We ran r²SCAN on OsBeGe (I4mm) and found that its average volume per atom is 12.1 Å³ per atom.
We ran r²SCAN+U on potassium pyrovanadate (C2/m) and found that its average volume per atom is 17.4 Å³ per atom.
We ran r²SCAN on RbNa2Mo3As3 (P21/m) (non-spin-polarized) and found that its average volume per atom is 25.3 Å³ per atom.
When Hf2Rh2Sn (P4/mbm) (no spin) is calculated with r²SCAN, the average volume per atom is 18.3 Å³ per atom.